Calculated properties

Within MACE-MPA-0 (machine-learned potential), monoclinic RbTlLaInO<sub>4</sub> (P2/m, no. 10) is found to have a volume per atom of 18.2 Å3/atom.